Simulation summary

DFT (r2SCAN) run on trigonal Cs₂CoS₂F (space group P3̄m1), neutral native cobalt interstitial (Coᵢ), 24-atom cell (remark: doubtful: the moment doesn't fit the electron count, so bands are partly filled on this k-mesh) finished: calculated HOMO-LUMO gap = 0.000 eV
hybrid DFT (HSE06) run on rhombohedral cadmium cyanamide (space group R3̄m), iron on the cadmium site (FeCd), 1 in 13 finished: calculated HOMO-LUMO gap = 3.030 eV, M_tot per cell = 4 μB, largest single-site spin moment (m_max) = 3.663 μB
hybrid DFT (HSE06) run on rhombohedral SnGe₉Si₆ (space group R3m), neutral silicon vacancy (VSi) (site 4 of 6), 48-atom cell (remark: doubtful: a label or description may not fit the structure that was computed) finished: calculated HOMO-LUMO gap = 0.000 eV
hybrid DFT (HSE06) run on trigonal YbMgSn (space group P31m), neutral tin vacancy (VSn) (next to 3 Mg and 6 Yb), 27-atom cell (remark: 4f levels left out) finished: calculated HOMO-LUMO gap = 0.000 eV
DD-PBE0 run on β-tellurium trioxide, tin on the tellurium site (SnTe), 1 in 8 finished: calculated HOMO-LUMO gap = 0.000 eV, M_tot per cell = 2 μB, largest single-site spin moment (m_max) = 0.204 μB
hybrid DFT (HSE06) run on rhombohedral In₆GaAlP₈ (space group R3m), neutral indium vacancy (VIn) (site 5 of 6), 48-atom cell finished: calculated HOMO-LUMO gap = 0.000 eV
hybrid DFT (HSE06) run on SbSe₂, neutral selenium vacancy (VSe) in a sheet, 48-atom cell finished: calculated HOMO-LUMO gap = 0.000 eV
r2SCANh run on monoclinic AlB₂N₃ (space group Pm), neutral aluminum vacancy (VAl) (site 1 of 2), 48-atom cell finished: calculated HOMO-LUMO gap = 1.913 eV, M_tot per cell = 3 μB, largest single-site spin moment (m_max) = 0.611 μB
hybrid DFT (HSE06) run on triclinic Ga₄Al₃AsSb₆ (space group P1), neutral arsenic-on-aluminum antisite (AsAl) (site 1 of 3), 42-atom cell finished: calculated HOMO-LUMO gap = 0.000 eV
MS-B86bl run on orthorhombic In₃AlAs₂Sb₂ (space group Fmm2), neutral indium vacancy (VIn) (site 2 of 2), 32-atom cell finished: calculated HOMO-LUMO gap = 0.000 eV
DFT (r2SCAN) run on trigonal In₂Ga₄N₅As (space group P3), neutral native gallium interstitial (Gaᵢ), 36-atom cell finished: calculated HOMO-LUMO gap = 0.000 eV
HSEsol run on monoclinic Sr₃Al₂As₄ (space group C2/c), nickel on the aluminum site (NiAl), 1 in 8 finished: calculated HOMO-LUMO gap = 0.394 eV, M_tot per cell = 1 μB, largest single-site spin moment (m_max) = 1.168 μB